First-principles data

Task: estimate the GGA-PBEsol result for ordered Ba0.5Sr0.5HfO3 (Imm2, #44) (remark: doubtful: two programs disagree under PBEsol).
Answer: m_h* (harmonic average over directions) 0.823 m₀

Q: What does GGA-PBEsol give for ordered In0.5Ga0.5S (Pmn21, #31)?
A: The m_h* (harmonic average over directions) is 0.450 m₀, the isotropic shear modulus μ (Hill approximation) is 25.23 GPa, the E_Hill is 61.15 GPa, the Γ-point frequency of the computational cell's topmost phonon branch is 356.7 cm-1, the energy of mixing ΔE_mix (reference states: InS and GaS, both in space group Pnnm) is 8.996 meV/atom and the Poisson's ratio (Voigt–Reuss–Hill average) is 0.212.

Q: What does EV93 give for titanium orthosilicate (Cmmm, #65)?
A: The m_h* (harmonic average over directions) is 1.892 m₀.

Q: What does optB88-vdW give for LiZn2AlSe4 (I-42m)?
A: The m_h* (harmonic average over directions) is 0.447 m₀.